DFT results

We ran DFT-PBEsol on Ag at the Σ5 (001) twist grain boundary in bcc Mo (1.01 solute atoms per nm²) (remark: the same calculation in r2SCAN missed its lab check) and found that its ΔE_seg of the lowest-energy segregation site vs. the most stable bulk Mo site (negative = favourable) is -0.87 eV.
We ran DFT-PBEsol on Zr diffusion along the coincidence interface of Mo(001) with TiN(001) (matched at 8:9 surface cells, rotated by 45°, TiN strained by -0.7% and -0.7%) (remark: the same calculation in r2SCAN missed its lab check; an idealized interface) and found that its segregation energy relative to the most stable site in bulk Mo (negative = favourable) is -1.47 eV.